Simulation summary

AgFeS2O8 in C2/m, monoclinic, Ti at the Fe position, 1-in-4 replacement; r2SCAN (remark: not the ground state); cell spin magnetic moment: 14 μB; maximum site-projected spin moment: 3.949 μB
CaIn2SnTe4 in P2/m, monoclinic, Pb at the In position (site 2 of 2), 1-in-8 replacement; r2SCAN; D(E) averaged from about 0.4 eV below to about 0.4 eV above EF: 0.385 states/eV per atom
RbNaS(100) surface in P4/nmm, tetragonal, 11.6 Å thick film; HSE06; calculated Eg (direct): 2.792 eV
CaF2-type platinum dialuminide(311) surface, 14.2 Å thick film; HSE06; calculated energy gap: 0.0 eV [expt.: bulk PtAl2 (Fm-3m): band gap 0 eV (a metal, no gap)]
Sr3AsSb in Pmmn, orthorhombic; PBEsol+D3; me*: 0.42 m_e
bismuth indate (BiInO3) in Pna21, orthorhombic, (100)-oriented surface, 8.9 Å thick film; HSE06; calculated Eg (direct): 3.541 eV
Y2ScIn3Se6 in C2/m, Gd substituting for Y, 1 in 6; BEEF-vdW (remark: doubtful: it includes the strain energy of another functional's geometry); substitution energy E_sub: 0.0 eV
TaMoSi in P-62m; HSE06; calculated energy gap: 0.0 eV
Ti8GaC4 in I4/m, tetragonal, neutral C self-interstitial, 26-atom supercell, referenced to the pure elements; SevenNet-0 (machine-learned potential); formation enthalpy: -0.6 eV
Sr3CaCd4P6 in Cm, monoclinic; HSE06; calculated energy gap: 1.1 eV
B6P5As in Cm, monoclinic, neutral vacancy on the P sublattice (site 4 of 5), cell size N_atoms = 24; evGW@r2SCAN (remark: doubtful: the cell, or its vacuum, may be too small for this result); calculated maximum bandgap in the neighbourhood of the Fermi energy: 1.547 eV; calculated occupied-unoccupied gap: 1.547 eV
Co2Ni5Pt3Cu6 in P1, triclinic; HSE06 (remark: doubtful: it includes the strain energy of another functional's geometry); ΔHf: -0.1 eV/atom